Simulation summary

Compound  System  Functional  Remark  Result
In-Ga-Zn oxide (amorphous, 2:1:3 metal atomic ratio)  O atom (neighbours Ga at 1.89 Å (which has 5 O), Zn at 2.01 Å (4 O), In at 2.20 Å (5 O), In at 2.21 Å (5 O); 2.87 Å from the defect) at an O vacancy with one H 2.9 Å away (charge 0; as H on metal; the missing O was bonded to 3 In; the metals nearest to the vacant site are In at 2.1 Å, In at 2.5 Å, In at 2.6 Å, Ga at 2.7 Å and Ga at 3.1 Å)  r²SCAN  not checked against measurements; a learned potential made the glass; the structure isn't a minimum in HSE06; it may ionize in a larger cell; this form is never the stable one in HSE06  isotropic ¹⁷O hyperfine constant a_iso -59.5 MHz; oxygen-17 principal hyperfine parameter A of smallest magnitude -49.1 MHz; ¹⁷O HFC tensor principal value of intermediate magnitude -49.2 MHz; largest-magnitude ¹⁷O A-tensor principal component -80.1 MHz
pristine In₀.₅Ga₀.₅As (110) facet  Cl atom (bonded to Cl, and to Ga of the surface) of intact adsorbed Cl2, adsorbed at a surface density of 0.69 × 10¹⁴ per cm²  r²SCAN on r²SCAN+rVV10 geometries  the alloy is an ordered stand-in; at best metastable, as a reacted form is lower; less sure, as electrons probably drifted into a level that the hole pulls down  Bader atomic charge q(Cl) in the core-hole final state, hole charge counted 0.09 e; number of electrons gained by the adsorbate on core-hole formation from Bader analysis, which overestimates the charge transfer 0.65
CdF2(111)  reaction CdI2* → Cd vacancy + CdI2(g) at a top Cd atom (originally bonded to 7 F), 1.50 nm² cell  ωB97M-V//r²SCAN+rVV10  not checked against measurements; a state may be metastable  etch product desorption energy 4.39 eV
amorphous HfO2 with 6.7 OH per nm²  band of the bend of OH bonded to two Hf (the 2nd highest in wavenumber of 7 such; one mode per cell) at the reacting site after the step O-HfCl3* + H2O → O-HfCl2(OH)* + HCl (earlier: HfCl4 binds at O-H and loses Cl as HCl), 1.2 nm² cell  PBEsol  not checked against measurements; one small patch, and a learned potential made the glass; the product may have lower forms  IR intensity per cell with the field normal to the surface 0.1 km/mol
Li on Ir's site in amorphous Ir45Ta55  mean over sites  PBEsol on r²SCAN geometries  not checked against measurements; a learned potential made the glass; only 1 site gave a value; sites were chosen for an easy hop of the host's atom  Em into a neighbouring V_Ir 1.08 eV
zincblende zinc monosulfide  Ag interstitial, Δμi = 0 for all elements, relative to the elemental phases  r²SCAN with HSE06 band edges  a lower state may be missing; not checked against measurements  defect formation energy with EF halfway between the VBM and CBM 2.37 eV; lowest-formation-energy charge state at midgap 1 e
dissociation of adsorbed AlI₃ into adsorbed AlI₂ and I on Al/Sc-terminated Al₃Sc(111) with 16.4 preadsorbed Al atoms per nm²  simulation cell of 1.16 nm² in the surface plane  harmonic transition-state theory on r²SCAN+rVV10//rev-vdW-DF2  the same calculation in rev-vdW-DF2 missed its lab check on clean surfaces' barriers; the surface itself rearranges; counts from the reactant's rearranged layer; may be too fast, as any rise to the separated fragments isn't counted  log10 of the reaction probability per incident gas molecule at 300 °C 0.0
hydroxylated (1̄11)-oriented monoclinic ZrO₂ surface with 4.5 × 10¹⁴ bridging OH/cm²  gain peak (mostly the O-H stretch of OH bonded to two Zr) in the infrared difference spectrum (after less before, reacting groups only, field normal to the surface, 20 cm-1 line width) of the step O-H* + HfCl4 → O-HfCl3* + HCl, lateral cell size 1.3 nm²  r²SCAN+rVV10  not checked against measurements; the product may have lower forms  IR intensity increase ΔI per cell, as one line of the same peak height 22 km/mol
Si0.5Ge0.5(100)-(2×1), with one H on each dimer atom, then modified (added O: 13.1 per nm²)  recoil ejection of OH from the surface, kick along the outward normal to the group OH as a whole, which has 1 O-Si bond to the surface and whose O lies 0.26 Å below the highest atom, 1.22 nm² cell at 0 K, one trajectory after a recoil of 7.268 eV  r²SCAN molecular dynamics  -  maximum displacement magnitude among slab atoms when the OH has just cleared the surface 1.11 Å
hexagonal gallium mononitride  pair made of an As dopant on a N site and a Ca dopant on a Ga site, most stable geometry for each charge state  DD-r²SCAN  not checked against measurements  lowest eigenvalue of the elastic dipole tensor in charge state 0 (positive for lattice expansion) 21.6 eV; P2 (q = 0), elastic dipole tensor eigenvalue with P1 ≤ P2 ≤ P3 (positive for expansion) 41.0 eV; elastic dipole tensor, max. principal value (q = 0, > 0 for expansion) 41.0 eV
third transition state in the aqueous cleavage of the Si-O bond of Si(CF3)(OH)2-OSiH3 (a cluster model of a low-k film or a silane's monolayer) by HF  3 further explicit waters, etchant at 1 mol/L, associative path; at this point: Si-O breaks  ωB97M-V/SMD//B3LYP-D4  -  Si-O Wiberg bond order (bond to the leaving group) 0.22; intrinsic atomic orbital (IAO) charge on the Si center 1.80 e; net atomic charge of the leaving O from IAO population analysis -0.86 e
Zn-doped Σ11 (113)[11̄0] symmetric tilt grain boundary in bcc Mo  one impurity atom per 0.99 nm²  r²SCAN  this method missed its lab check  segregation energy at the preferred site with respect to the substitutional position in bulk Mo (negative = exothermic) -0.72 eV